First-principles data

Compound; Symmetry; Case; Theory; Remark; Bond length C-C (the shortest at the defect) [Å]
diamond (C); -; (Ge(C) + C(i)) complex, q = -1, point group Cs; RPBE at r²SCAN's lattice; the defect has a further local mode, which wasn't calculated; 1.329
4H-SiC; P6_3mc, No. 186; (C(Si) + Ga(Si)) complex, 4H polytype, charge state 0, point group Cs; HSE06 at r²SCAN's lattice; -; 1.601